Computed values

[r2SCAN] SiO2 on Si0.75Ge0.25(001) strained to Si, Si dangling bond (backed by two Si and one Ge, a centre of the Pb family) near the interface, 0.9 Å into the Si0.75Ge0.25 from interface 1, total charge 0, reaction: Si-H + H2S → Si-SH + H2 (remark: one path at one site in one model; the reactants have a lower arrangement; not checked against measurements): initial-state energy relative to the isolated neutral passivated site and gas-phase H2S = 0.77 eV
[HSE06] near-interface dangling-bond defect on a Si atom bonded to three C atoms, in SiO2 on the polar (0001)/(000-1) surfaces of 4H-SiC, 0.8 Å into the 4H-SiC from interface 1, the Si face, (0001), of 4H-SiC against SiO2, total charge 0, reaction: among the atoms of Si-H + H2S, a step that breaks Si-H and S-H and forms Si-H, Si-S and O-H (remark: one path at one site in one model; not checked against measurements): initial-state energy relative to the isolated neutral passivated site and gas-phase H2S = 0.96 eV, energy of the final state with respect to the neutral passivated site alone and a free H2S molecule = 1.86 eV
[r2SCAN] undercoordinated Si atom with three O neighbours near the interface in model 2 of SiO2 on Si(001), 2.6 Å into the amorphous SiO2 from interface 1, total charge 0, reaction: Si-H + H2S → Si-SH + H2 (remark: one path at one site in one model; not checked against measurements): initial-state energy relative to the isolated neutral passivated site and gas-phase H2S = -0.04 eV, transition-state energy relative to the isolated neutral passivated site and gas-phase H2S = 2.47 eV, energy of the final state with respect to the neutral passivated site alone and a free H2S molecule = 0.21 eV